Calculated properties

r²SCAN gives Ru at the Σ5 (001) twist grain boundary in fcc Cu (substituting for Cu, 1.56 solute atoms per nm²) (remark: the functionals differ on the solute's moment) a magnetic moment of the Ru solute of 1.00 μB.